DFT results

According to LDA, the (100) AlCd2AgO4 surface (space group I-42m, No. 121) (10.1 Å thin film) (remark: doubtful: it includes the strain energy of another functional's geometry) has a specific surface energy of 1.38 J m-2.